[r2SCAN] Sn2GeSe6, sheet, -1% biaxial strain in its plane: mean nearest-neighbour distance = 2.624 Å, vertical distance between the top and bottom atoms = 3.222 Å, minimum first-shell distance around Sn = 2.679 Å, distance from tin to the furthest atom in its first coordination sphere = 2.714 Å
[PBEsol] Ni9Co2As (space group P4/mmm), biaxially strained by -2.4% in the (001) plane, cell otherwise fixed: mean nearest-neighbour distance = 2.406 Å, minimum first-shell distance around Co = 2.406 Å, distance from cobalt to the furthest atom in its first coordination sphere = 2.423 Å
[PBEsol] Al5Ir6Si (space group Cmmm), at the lattice parameters of Co6Al5Si: mean nearest-neighbour distance = 2.418 Å, mean distance between the iridium site and the 14 closest atoms = 2.594 Å
[r2SCAN] Pd5Ni (space group C2/m), at the lattice parameters of PtPd5: mean nearest-neighbour distance = 2.746 Å, mean distance between the nickel site and the 12 closest atoms = 2.765 Å
[r2SCAN] RuTiHf2 (space group P4/mmm), biaxially strained by +1.5% in the (001) plane, cell otherwise fixed: mean nearest-neighbour distance = 2.860 Å, minimum first-shell distance around Hf = 2.812 Å, distance from hafnium to the furthest atom in its first coordination sphere = 3.272 Å
[PBEsol] FeV3Sc2 (space group P63/mmc), at the lattice parameters of Sc2Mn3Fe: mean nearest-neighbour distance = 2.522 Å, mean distance between the vanadium site and the 6 closest atoms = 2.404 Å
[r2SCAN] Zn4AuHf (space group P6/mmm), [0001] axis strained by -2.4%, remaining dimensions unchanged: mean nearest-neighbour distance = 2.614 Å, minimum first-shell distance around Zn = 2.487 Å, distance from zinc to the furthest atom in its first coordination sphere = 2.487 Å
[r2SCAN] PbAl8 (space group I4/mmm), at the lattice parameters of Al8Ge: mean nearest-neighbour distance = 2.704 Å, mean distance between the lead site and the 12 closest atoms = 2.927 Å